First-principles data

Al solutes at the symmetric Σ11 (113)[1-10] tilt boundary in fcc Cu, taking the place of copper atoms, 3.14 solute atoms per square nanometre; DFT-r2SCAN; shortest Al–Cu interatomic distance 2.54 Å; Bader charge qB of the Al impurity 1.61 e; solute-induced expansion normal to the boundary (relative to the clean boundary) 0.05 Å